Computed values

formula; system; functional; remark; change in the ferromagnetic slab's spin moment on coating [μB per molecule]
clean Ni(111) single-crystal surface; ordered monolayer of the carboxylic acid C5H10O2 (R-COOH → RCOO* + ½ H2, R = butyl), packing density 5.5 molecules/nm², 2 per supercell; r2SCAN+rVV10 on rev-vdW-DF2 geometries; "not checked against measurements; uncertain by about 0.2 μB"; 0.0
bare Co(0001); ordered monolayer of the phosphonic acid C10H6F17O3P (R-PO(OH)2 → RPO3H* + ½ H2, R = 1H,1H,2H,2H-perfluorodecyl), 3.17 molecules per nm², 1 per cell; optB88-vdW on rev-vdW-DF2 geometries; "not checked against measurements; uncertain by about 0.2 μB"; 0.0